r2SCAN meta-GGA predicts that Hf in dilute solid solution in MnP-type NiSi (Pnma) (remark: it replaces Si; with a chemical potential of -0.31 eV for the replaced atom) has a heat of solution from its element of 0.38 eV.